{"formula": "CdHgMg₄Se₆", "sg": "P1", "xc": "HSE12", "remark": "doubtful: it includes the strain energy of another functional's geometry", "enthalpy of mixing ΔH_mix from the Cc end members Mg₂CdSe₃ and Mg₂HgSe₃ [meV atom⁻¹]": 0.048}